Computed values

Within DFT-PBEsol, FeIrNiGa intermetallic (space group F4̄3m) (remark: without LO-TO splitting) is found to have a highest phonon wavenumber at q = 0 (without LO–TO splitting) of 217 cm^-1.
Within EAM (force field), NiAg₆Al intermetallic (space group P4/mmm) (remark: without LO-TO splitting) is found to have a highest phonon wavenumber at q = 0 (without LO–TO splitting) of 234 cm^-1.
Within PET-OMat-S (machine-learned potential), Co4Pt5Cd (space group P4/mmm) (remark: without LO-TO splitting) is found to have a highest phonon wavenumber at q = 0 (without LO–TO splitting) of 232 cm^-1.
Ga₅NP₄ (space group Imm2) was studied in PET-OMat-S (machine-learned potential) (remark: without LO-TO splitting), where its highest phonon wavenumber at q = 0 (without LO–TO splitting) equals 544 cm^-1.